| crystal | symmetry | system | functional | remark | result |
|---|---|---|---|---|---|
| orthorhombic Sn3Pt3Zr2Hf | No. 38 | - | DFT (PBEsol) | - | softest optical mode frequency at q = 0 (negative if unstable) -61.48 cm-1 |
| tetragonal InNi2Zn | No. 123 | - | SevenNet-0 (machine-learned potential) | without LO-TO splitting | highest optical phonon frequency at Γ 224 cm-1 |
| tetragonal InCu2BTe4 | No. 82 | - | HSE06 hybrid DFT | - | heat of formation -0.17 eV per atom |
| cubic AlCa3O | No. 221 | [110] axis strained uniaxially by +1% | DFT-LDA | doubtful: the k-mesh, or the interpolation on it, may be too coarse | mean atomic volume 21.5 Å³/atom |